Simulation summary

## Fe₂Pt₂Cu₃ (C2/m, No. 12)
DFT-r2SCAN results
DOS(EF): 0.47 per eV per atom

## Sr₃Au₃Zn₈ (C2/m, No. 12)
DFT-r2SCAN results
DOS(EF): 0.41 per eV per atom

## Fe5SiB2 (I4/mcm)
DFT-r2SCAN results
DOS(EF): 0.52 per eV per atom

## Ti₂V₃Si₄ (P2₁/c, No. 14)
DFT-r2SCAN results
DOS(EF): 0.45 per eV per atom